| compound | space group | theory | softest optical mode frequency at q = 0 (negative if unstable) [cm^-1] |
|---|---|---|---|
| Bi1 F4 Na1 | R-3m, No. 166 | SevenNet-0 (machine-learned potential) | 66.21 |
| Ge2 Sb1 V1 | R3m, No. 160 | PET-MAD-S 1.6 (machine-learned potential) | 79.43 |